First-principles data

We ran Tersoff (force field) on 14H-carborundum ((0001) biaxial strain, ε = -1.6%) and found that its total energy per atom referenced to zero strain is 10.18 meV atom⁻¹ and its average in-plane normal stress (+ tensile, − compressive) is -10.41 GPa.

When AlB₃As₄ (Imm2) (at a pressure of 1.5 GPa) is calculated with r²SCAN+rVV10 (remark: doubtful: the average over energy may be far from the value at the Fermi level itself, and can even change the other way), the N(E) within ~0.4 eV of EF is 0.139 states/eV per atom.

We ran PET-MAD-S 1.6 (machine-learned potential) on La₃Pt₃Sb₄ (I4̄3d) and found that its frequency of the lowest Γ-point optical mode (negative values denote imaginary frequencies) is 40.73 cm-1.

When fcc aluminium (initial space group R3̄m) is calculated with PET-MAD-S 1.6 (machine-learned potential), the compression modulus is 84 GPa. In the lab, Al (Fm-3m) shows a bulk modulus of 75 GPa (pure, soft).

When MgCoO₂ (Pmn2₁) is calculated with HSE03, the net magnetic moment μ is 0.75 μ_B/atom.

When CaSrTi₂O₆ (P4mm) is calculated with DFT (LDA) (remark: doubtful: it includes the strain energy of another functional's geometry), the ΔEf is -3.53 eV/atom.

When Mo₄SSe₇ (Pm) is calculated with PBE+D3(BJ), the harmonic average of the effective mass of holes over crystal directions is 0.908 m0.

We ran DFT-PBEsol on Ti₃VO₆ (R3) (+2.25% uniaxial deformation along [112̄0], cell otherwise fixed) and found that its net magnetic moment μ is 0.10 μ_B/atom.

We ran PET-OMat-S (machine-learned potential) on Cd₅MgS₂Se₄ (P3m1) and found that its elastic stiffness c44 is 14.34 GPa, its Hill-averaged Poisson ratio is 0.347, its longitudinal acoustic velocity (polycrystalline average) is 3.789 km/s, its transverse wave speed cT in a polycrystalline solid is 1.835 km/s and its Debye temperature (elastic) is 201.9 K.

When Sn₂ZrSiGe₄ (Cm) (Cm ordered phase, 0% dissimilar pairs) is calculated with DFT-r2SCAN, the ΔEf is 0.08 eV/atom.

We ran PET-MAD-S 1.6 (machine-learned potential) on Na6NI3 (Fm-3m) and found that its ΔEf is -0.88 eV/atom.

We ran WC on cubic SnTiO₃ (Pm3̄m) and found that its volume per atom is 11.9 Å3/atom.